Computed values

We ran DFT (r2SCAN) on Pt₄PdCu₄ (I4/mmm, no. 139) and found that its heat of formation is -0.11 eV/atom.